Simulation summary

| Compound | Space group | Case | Functional | Remark | Result |
|---|---|---|---|---|---|
| amorphous GaZnO_x (Ga/Zn = 2/1) | - | Zn atom (neighbours O at 1.93, 1.97 and 1.99 Å; nearest metal Ga at 2.96 Å; 1.99 Å from the defect) at an O vacancy (charge +1; the missing O was bonded to 2 Ga and 1 Zn; nearest metals Ga at 1.9 Å, Zn at 2.0 Å, Ga at 2.2 Å, Ga at 3.2 Å and Ga at 3.5 Å) | r2SCAN meta-GGA | a learned potential made the glass; this form is never the stable one in HSE06 | net s spin on the atom (in its PAW sphere) 0.009 electrons; net p spin on the atom (in its PAW sphere) 0.017 electrons; net d spin on the atom (in its PAW sphere) 0.013 electrons |
| an isolated pair of neutral Be and Hf atoms | - | lowest electronic state found, spin-unrestricted | scalar-relativistic r2SCAN | - | expectation value of S² (0.15 Å apart) 6.00; expectation value of S² (0.2 Å apart) 6.00; expectation value of S² (0.25 Å apart) 6.00; expectation value of S² (0.3 Å apart) 2.00; expectation value of S² (0.35 Å apart) 0.00; expectation value of S² (0.4 Å apart) 0.00 |
| reaction Mo(PhEt)2* → Mo(cyclo[C(CHCH3)CHCHCHCHCH])(PhEt)* + H* on Mo(110) precovered with 4.6 O per nm² | - | 1.75 nm² cell, PhEt: ethylbenzene | optB88-vdW//rev-vdW-DF2 | the same calculation in rev-vdW-DF2 missed its lab check on clean surfaces' barriers | activation barrier from the adsorbed reactant 0.33 eV; energy of the transition state less that on the clean surface, both relative to the gas 0.16 eV |
| monoclinic HfO2 | P21/c | interstitial B, charge +2, spin 1/2, about C1 symmetry | r2SCAN on HSE06 geometries | this charge is never the stable one | net spin on all the B atoms 0.50 electrons; net spin on all the Hf atoms 0.16 electrons; net spin on all the O atoms 0.34 electrons |
| free pair of neutral sodium and cobalt atoms | - | state: lowest found, ratio: interaction energy / unscreened nuclear repulsion energy | scalar-relativistic r2SCAN | not checked against measurements; r2SCAN's free Co atom has a configuration that isn't the lowest in CCSD(T) | screening function (1.4 Å apart) 0.00243; screening function (1.5 Å apart) 0.00162; screening function (1.6 Å apart) 0.00105; screening function (1.8 Å apart) 0.000291; screening function (2 Å apart) -0.000187; screening function (2.2 Å apart) -0.000496 |
| NH2 adsorbed on monolayer WSe2 (freestanding) | - | molecular adsorption, coverage 0.66 nm⁻² | RPBE-D3//r2SCAN+rVV10 | not checked against measurements | adsorption energy (negative if bound) -0.24 eV |
| ordered Ga0.125Al0.875N | Cm | substitutional La impurity at the Ga site, ordered phase of the alloy | r2SCAN with HSE06 band edges + a polaron self-interaction correction | less sure for a partly filled d or f shell; the host's gap may be too narrow | transition level above valence band (+1/0) 0.94 eV; transition level below conduction band (+1/0) 4.29 eV |
| Cl adsorbed on free-standing monolayer 1T-ZrSe2 | - | - | rev-vdW-DF2 | a shallow level, mostly set by the cell's size; depends on the cell's size; one charge is never the lowest in HSE06 (negative U); such values missed their lab check | transition level above valence band (0/-1) 0.15 eV; transition level below conduction band (0/-1) 0.30 eV; transition level relative to the vacuum level (0/-1) -5.61 eV |
| Heusler ScCu2Ga | - | DFT-r2SCAN optimised crystal structure | r2SCAN with spin–orbit coupling + Boltzmann transport with a constant mean free path | the same calculation in r2SCAN missed its lab check | ordinary weak-field Hall coefficient at 295 K (negative if electron-like) 2.55 ×10⁻¹⁰ m³/C |
| BPSG (Si28B6P4O75 model, Si:B:P = 14:3:2) | - | reaction P=O + HF → P(F)-OH of one molecule with one P=O bond, at one 1.45 Å bond picked as typical, with the attacked P bonded to O at 1.45, O at 1.57, O at 1.57 and O at 1.58 Å, and the double bond's O to P at 1.45 Å, the 2nd of 2 such | r2SCAN+rVV10 | not checked against measurements; the glass is a bond-switching model | energy of the molecule beside the bond before it reacts (relative to the free gas and the empty glass) -0.90 eV |
| dissociation of HN(CH3)2* into N(CH3)2* and H* on the Si-terminated TiSi(210) surface (lattice parameters b < c < a) | - | - | rev-vdW-DF2 | this method missed its lab check | activation barrier from the adsorbed reactant 1.12 eV; energy of the transition state relative to the gas-phase reactant -0.30 eV |
| CH2OH* → CHOH* + H* on Al/Rh-terminated RhAl(110) | - | - | RPBE//rev-vdW-DF2 | not checked against measurements | reaction energy (each species adsorbed separately) 0.08 eV |